Computed values

At the r2SCAN+rVV10 level, substitutional silicon on the tellurium site in Bi3 Sb1 Te6 [#166] (an ordered alloy, on the 6c site with 3 Bi neighbours at a mean 3.07 Å) shows a Bader charge on Si for defect charge state q = +4 of 0.45 e, a Bader charge on Si for defect charge state q = 0 of -0.06 e and a Bader charge on Si for defect charge state q = -2 of -0.19 e.